Computed values

* C5H7Cl2N5O (Pnma): r²SCAN+rVV10 number of electrons in occupied 2p states per C atom 2.1, carbon 2p band centre (filled states only, valence band top at zero) -6.24 eV, number of electrons in occupied 1s states per H atom 0.5, hydrogen 1s band centre (filled states only, valence band top at zero) -7.81 eV, number of electrons in occupied 2p states per O atom 4.6, oxygen 2p band centre (filled states only, valence band top at zero) -3.17 eV
* orthorhombic Ca3AgO4 (#65): r2SCAN number of electrons in occupied 4d states per Ag atom 9.5, silver 4d band centre (filled states only, valence band top at zero) -3.19 eV, number of electrons in occupied 2p states per O atom 5.3, oxygen 2p band centre (filled states only, valence band top at zero) -2.08 eV
* tetragonal Ti3PtO (#140): r2SCAN number of electrons in occupied 3d states per Ti atom 2.8, centre of gravity of the occupied Ti 3d states with respect to the Fermi energy -2.17 eV, number of electrons in occupied 5d states per Pt atom 8.9, centre of gravity of the occupied Pt 5d states with respect to the Fermi energy -4.11 eV, number of electrons in occupied 2p states per O atom 4.9, centre of gravity of the occupied O 2p states with respect to the Fermi energy -8.10 eV
* monoclinic YB12H12 (#15): r2SCAN number of electrons in occupied 4d states per Y atom 1.8, yttrium 4d band centre (filled states only, valence band top at zero) -3.92 eV, number of electrons in occupied 2p states per B atom 2.3, boron 2p band centre (filled states only, valence band top at zero) -6.67 eV, number of electrons in occupied 1s states per H atom 0.9, hydrogen 1s band centre (filled states only, valence band top at zero) -6.86 eV
* monoclinic Mn2SnS4 (#10): r2SCAN number of electrons in occupied 3d states per Mn atom 5.3, centre of gravity of the occupied Mn 3d states with respect to the Fermi energy -3.37 eV, number of electrons in occupied 5s states per Sn atom 1.6, centre of gravity of the occupied Sn 5s states with respect to the Fermi energy -6.14 eV, number of electrons in occupied 5p states per Sn atom 1.7, number of electrons in occupied 3p states per S atom 4.8
* K2Pt(CN)6 (P-31m): r2SCAN number of electrons in occupied 3p states per K atom 6.0, potassium 3p band centre (filled states only, valence band top at zero) -9.64 eV, number of electrons in occupied 5d states per Pt atom 8.2, platinum 5d band centre (filled states only, valence band top at zero) -3.84 eV, number of electrons in occupied 2p states per C atom 2.6, carbon 2p band centre (filled states only, valence band top at zero) -1.89 eV
* orthorhombic Rh6AuGa5 (#65): r2SCAN number of electrons in occupied 4p states per Ga atom 2.0, centre of gravity of the occupied Ga 4p states with respect to the Fermi energy -4.45 eV
* monoclinic La8Zn2Sn (#12): r2SCAN number of electrons in occupied 5d states per La atom 2.4, centre of gravity of the occupied La 5d states with respect to the Fermi energy -1.15 eV, number of electrons in occupied 4f states per La atom 0.1, centre of gravity of the occupied La 4f states with respect to the Fermi energy -0.79 eV, number of electrons in occupied 3d states per Zn atom 9.9, centre of gravity of the occupied Zn 3d states with respect to the Fermi energy -7.18 eV
* Sn3Bi2Sb6 (R-3m): r²SCAN+rVV10 number of electrons in occupied 6p states per Bi atom 3.1, centre of gravity of the occupied Bi 6p states with respect to the Fermi energy -2.85 eV, number of electrons in occupied 5s states per Sb atom 1.7, centre of gravity of the occupied Sb 5s states with respect to the Fermi energy -9.49 eV, number of electrons in occupied 5p states per Sb atom 3.3, centre of gravity of the occupied Sb 5p states with respect to the Fermi energy -3.31 eV
* cubic Rb2NaInCl6 (#225): r²SCAN+rVV10 number of electrons in occupied 4p states per Rb atom 6.0, rubidium 4p band centre (filled states only, valence band top at zero) -8.61 eV, number of electrons in occupied 5s states per In atom 0.8, indium 5s band centre (filled states only, valence band top at zero) -6.19 eV, number of electrons in occupied 5p states per In atom 1.4, number of electrons in occupied 3p states per Cl atom 5.6
* orthorhombic CaHfNi10 (#47): r2SCAN number of electrons in occupied 5d states per Hf atom 3.0, centre of gravity of the occupied Hf 5d states with respect to the Fermi energy -3.05 eV, number of electrons in occupied 3d states per Ni atom 8.9, centre of gravity of the occupied Ni 3d states with respect to the Fermi energy -2.04 eV
* hexagonal SnNb3Se6 (#182): r2SCAN number of electrons in occupied 5s states per Sn atom 1.9, centre of gravity of the occupied Sn 5s states with respect to the Fermi energy -6.13 eV, number of electrons in occupied 5p states per Sn atom 1.7, number of electrons in occupied 4d states per Nb atom 4.2, centre of gravity of the occupied Nb 4d states with respect to the Fermi energy -2.58 eV, number of electrons in occupied 4p states per Se atom 4.4